Calculated properties

[HSE06-D3//r2SCAN+rVV10] EtSH adsorbed on amorphous HfO2 with 6.7 OH per nm², non-dissociative adsorption, θ = 0.84 nm⁻² (remark: not checked against measurements; one small patch, and a learned potential made the glass): ΔE_ads (negative means binding) = -1.07 eV
[RPBE-D3//r2SCAN+rVV10] adsorbed SO₂ on amorphous SiO₂ at an OH coverage of 4.1 groups per nm², non-dissociative adsorption, θ = 0.69 nm⁻² (remark: the same calculation in r2SCAN+rVV10 missed its lab check; one small patch, and a learned potential made the glass; the surface is metastable, as it has a lower form; at best metastable, as a reacted form is lower in r2SCAN+rVV10): ΔE_ads (negative means binding) = -0.58 eV
[r2SCAN+rVV10] N₂O on NH₂/H-terminated Si(100)-(2×1), one of each per dimer, with the NH₂ groups all on one side of the dimer row, non-dissociative adsorption, θ = 0.85 nm⁻² (remark: not checked against measurements; at best metastable, as a reacted form is lower in r2SCAN+rVV10): ΔE_ads (negative means binding) = -0.22 eV
[ωB97M-V//r2SCAN+rVV10] SiH3 adsorbed on bare α-Al2O3(0001), coverage 0.73 per nm², intact (remark: not checked against measurements; at best metastable, as a reacted form is lower in r2SCAN+rVV10): ΔE_ads (negative means binding) = -0.93 eV
[rev-vdW-DF2] MoCl₄ adsorbed on Mo(110) with an H precoverage of 5.3 nm⁻², supercell area of 1.12 nm² (remark: this method missed its lab check on clean surfaces; it may split as it lands): binding energy to the surface (negative if bound) = -5.72 eV
[HSE06-D3//r2SCAN+rVV10] Ru(EtCp)2 adsorbed on amorphous Si3N4 with 4.3 NH2 and 4.3 NH per nm², non-dissociative adsorption, θ = 0.86 nm⁻² (remark: not checked against measurements; one small patch, and a learned potential made the glass; the surface is metastable, as it has a lower form): ΔE_ads (negative means binding) = -1.05 eV
[rev-vdW-DF2] H2O adsorbed on Ru(10-11) (remark: this method missed its lab check): binding energy to the surface (negative if bound) = -0.65 eV
[r2SCAN+rVV10//rev-vdW-DF2] CpH adsorbed on Rh(111) precovered with 7.9 CO per nm², supercell area of 1.01 nm² (remark: the same calculation in rev-vdW-DF2 missed its lab check on clean surfaces; the slab's lower magnetic state isn't used): binding energy to the surface (negative if bound) = -2.42 eV, ΔΔE_ads vs. clean surface (positive = weaker binding) = 0.24 eV